With DFT-HSE06, we obtain for RuRhCoAl (P3m1) a density of states within about 0.2 eV of the Fermi level of 0.487 states/eV per atom, a spin polarisation near the Fermi level of -32.03 % and a largest spin moment on one atom of 2.355 μB.